First-principles data

the LaReOsSi2 (0 0 1) surface (I-4m2) was studied in DFT-r2SCAN, where its surface energy σ equals 1.42 J/m².
Within DFT-r2SCAN, the (116) surface of Zr4Ge3Si5 (I-4m2) is found to have a surface energy σ of 1.44 J/m².
the TaW3B4 (0 1 3) surface (Pmm2) was studied in DFT-r2SCAN, where its surface energy σ equals 2.77 J/m².
Within r2SCAN+D4, the NiTeSe (0 1 0) surface (Pmn2_1) is found to have a surface energy σ of 0.59 J/m².
Within r2SCAN+D4, the Nd(NH2SO3)3·2H2O (1 1 -1) surface (P-1) is found to have a surface energy σ of 0.34 J/m².
The (010) surface of CsTaO3 (Pbcm) was studied in DFT-r2SCAN, where its surface energy σ equals 0.27 J/m².
Within DFT-r2SCAN, the chalcopyrite ZnSiP2 (1 0 0) surface (I-42d) is found to have a surface energy σ of 1.13 J/m².
the Hf2BN (0 1 0) surface (Cmcm) was studied in DFT-r2SCAN, where its surface energy σ equals 1.72 J/m².
the Mg3Se2S (0 1 0) surface (Immm) was studied in r2SCAN+rVV10, where its surface energy σ equals 0.55 J/m².
the Hg2GeTe2Se2 (1 0 1) surface (C2) was studied in r2SCAN+rVV10, where its surface energy σ equals 0.42 J/m².
Within DFT-r2SCAN, the CeHf3O8 (1 1 -2) surface (P-1) is found to have a surface energy σ of 1.05 J/m².
the Zr6Pd16In7 (1 1 1) surface (Fm-3m) was studied in DFT-r2SCAN, where its surface energy σ equals 1.27 J/m².
Within DFT-r2SCAN, the (510) surface of NiSn (C2/m) (no spin) is found to have a surface energy σ of 1.10 J/m².
Within DFT-r2SCAN, the PbHf3O8 (1 1 1) surface (P2) is found to have a surface energy σ of 1.30 J/m².
Within DFT-r2SCAN, the CaCoSc2SbI4 (0001) surface (R3m) (no spin) is found to have a surface energy σ of 0.02 J/m².
Within DFT-r2SCAN, the HfZrSiN4 (1 1 0) surface (Imma) is found to have a surface energy σ of 1.34 J/m².
Within DFT-r2SCAN, the Hf2TaW3 (0001) surface (R-3m) is found to have a surface energy σ of 3.24 J/m².
Within DFT-r2SCAN, the Sm4Re3Al5 (0 0 1) surface (P2_1/m) is found to have a surface energy σ of 1.55 J/m².
Within DFT-r2SCAN, the Rb2B3C13 (0001) surface (P6/mmm) is found to have a surface energy σ of 0.38 J/m².
The (010) surface of Li3CuHgZnSnSiS8 (P1) was studied in DFT-r2SCAN, where its surface energy σ equals 0.32 J/m².
Within r2SCAN+U+rVV10, the Cu2O3 (3 1 0) surface (Fdd2) is found to have a surface energy σ of 1.08 J/m².
the ScTiTaOs4Al (2 1 0) surface (P4/mmm) was studied in DFT-r2SCAN, where its surface energy σ equals 3.17 J/m².
Within r2SCAN+rVV10, the Bi2B3Br3 (3 0 1) surface (I4/mcm) (remark: perhaps lowered by a distortion) is found to have a surface energy σ of 0.18 J/m².
the GaTiTeSe2Cl (0001) surface (P-3m1) was studied in r2SCAN+D4, where its surface energy σ equals 0.09 J/m².